Computed values

[MACE-MPA-0 (machine-learned potential)] Co3Ni2Si10 (Immm, no. 71), (001) biaxial strain, ε∥ = +2%, ε⊥ = 0: E(ε) − E(0) = 12.92 meV per atom, mean biaxial stress (tension positive) = 7.326 GPa
[CHGNet 0.3.0 (machine-learned potential)] MgCu6Zn (P4/mmm), +1.6% biaxial strain in the (110) plane, other dimensions held: E(ε) − E(0) = 4.597 meV per atom, mean biaxial stress (tension positive) = 3.253 GPa
[GGA-PBEsol] MgCd2ZnS4 (P3m1, no. 156), +0.5% (0001) biaxial strain: E(ε) − E(0) = 0.258 meV per atom, mean biaxial stress (tension positive) = 0.516 GPa
[PET-OMat-S (machine-learned potential)] NbMo3 (Cmmm), -2% uniaxial strain along [010]: E(ε) − E(0) = 4.722 meV per atom, uniaxial normal stress (compression negative) = -4.654 GPa
[GGA-PBEsol] Pb3ZrTi2O9 (Pmm2, no. 25), (100) biaxial strain, ε∥ = +2%, ε⊥ = 0: E(ε) − E(0) = 6.639 meV per atom, mean biaxial stress (tension positive) = 4.176 GPa
[GGA-PBEsol] YGa3O6 (R3), -3% biaxial strain in the (0001) plane, other dimensions held (remark: doubtful: it includes the strain energy of another functional's geometry): E(ε) − E(0) = 3.999 meV per atom
[DFT-LDA] SrCu2O2 (I41/amd), +3% biaxial strain in the (001) plane, other dimensions held: E(ε) − E(0) = 12.45 meV per atom, mean biaxial stress (tension positive) = 4.504 GPa
[r2SCAN meta-GGA] In6AlAs7 (Cm, no. 8), under uniaxial strain of -0.8% in the [100] direction: E(ε) − E(0) = 0.317 meV per atom, uniaxial normal stress (compression negative) = -0.458 GPa
[GGA-PBE] cubic perovskite strontium titanium oxide, under uniaxial strain of +2% in the [001] direction: E(ε) − E(0) = 3.618 meV per atom, uniaxial normal stress (compression negative) = 4.850 GPa
[PET-OMAD-S (machine-learned potential)] TaMoN2 (Imm2, no. 44), under uniaxial strain of -2.4% in the [010] direction: E(ε) − E(0) = 10.10 meV per atom, uniaxial normal stress (compression negative) = -13.07 GPa
[MACE-MPA-0 (machine-learned potential)] ordered Si0.5Ge0.25Sn0.25 (Cm, no. 8), under uniaxial strain of -3.6% in the [100] direction: E(ε) − E(0) = 8.262 meV per atom, uniaxial normal stress (compression negative) = -2.970 GPa
[PET-OMat-S+D3(BJ) (machine-learned potential)] zirconium tetrabromide (P2/c, no. 13), (001) biaxial strain, ε∥ = +3%, ε⊥ = 0: E(ε) − E(0) = 3.649 meV per atom, mean biaxial stress (tension positive) = 0.518 GPa
[GGA-PBEsol] MoGeSi (I4mm, no. 107), +2.4% (001) biaxial strain: E(ε) − E(0) = 21.18 meV per atom, mean biaxial stress (tension positive) = 9.784 GPa
[PET-OMat-S (machine-learned potential)] A-lanthanum(III) oxide, -0.75% (10-10) biaxial strain: E(ε) − E(0) = 0.584 meV per atom, mean biaxial stress (tension positive) = -0.765 GPa
[PET-OMat-S (machine-learned potential)] ordered Mg0.25Zn0.75O (P3m1, no. 156), (11-20) biaxial strain, ε∥ = +2.4%, ε⊥ = 0: E(ε) − E(0) = 11.78 meV per atom, mean biaxial stress (tension positive) = 6.130 GPa
[PET-OMat-S (machine-learned potential)] In2GaAlP4 (P-4m2, no. 115), -0.5% (001) biaxial strain: E(ε) − E(0) = 0.384 meV per atom, mean biaxial stress (tension positive) = -0.526 GPa